Calculated properties

r²SCAN gives Zn2Fe6CN (C2/m) a C46 of 7.4 GPa. r²SCAN gives ordered In0.5Al0.5BO3 (R-3) an electron band mass of 0.65 m₀. r²SCAN gives La2Ni2Zn15 (R-3m) a plasma frequency ω_p of 3.40 eV, a r.m.s. Fermi speed of 4.08 ×10⁵ m/s, a ρλ of 19.0 ×10⁻¹⁶ Ω m², a minimum plasma frequency of 3.12 eV, a largest principal plasma frequency of 3.92 eV and an electrical resistivity times electron mean free path (ρ·λ) for transport along the best axis of 14.8 ×10⁻¹⁶ Ω m². r²SCAN predicts that Zn3CuLa2 (Pmm2) has a mean net atomic charge of La from Bader analysis of 1.35 e, a mean net atomic charge of Cu from Bader analysis of -0.77 e and a mean net atomic charge of Zn from Bader analysis of -0.64 e. r²SCAN predicts that Fe4ZrP2 (P42/mnm) has a product of resistivity and electron mean free path along the least favourable axis of 19.1 ×10⁻¹⁶ Ω m² and a spin polarization P of the electric current of 23 %. r²SCAN predicts that Mn2TiGe (Fm-3m) has a real permittivity ε′ at 633 nm of 0.46 and an Im(ε) at 633 nm of 20. r²SCAN gives Pd2CuZn (Fm-3m) an average volume per atom of 13.5 Å³ per atom. r²SCAN+rVV10 gives pyrargyrite (Ag3SbS3) a m* of holes parallel to the (001) plane of 0.39 m₀ and a hole effective mass along c of 0.86 m₀. r²SCAN gives ZnCo4Zr (F-43m) a plasma frequency ω_p of 3.86 eV, a r.m.s. Fermi speed of 2.52 ×10⁵ m/s, a ρλ of 9.42 ×10⁻¹⁶ Ω m² and a spin polarization P of the electric current of 14 %. r²SCAN predicts that Nb3AsTe3 (P63/m) has a product of resistivity and electron mean free path along the least favourable axis of 86.9 ×10⁻¹⁶ Ω m². r²SCAN+U+rVV10 gives C4H4Mn3O10P2 (P-1) a number of 3p electrons per phosphorus atom in filled states of 1.2, a centre of gravity of the occupied P 3p states with respect to the top of the valence band of -6.35 eV, a number of 2p electrons per oxygen atom in filled states of 5.0 and a centre of gravity of the occupied O 2p states with respect to the top of the valence band of -4.22 eV. r²SCAN predicts that NiNb4B (P4/mcc) has a hyperbolic bandwidth of 0.00 eV and an average interband contribution to Im(ε) in the 800–2500 nm range of 66.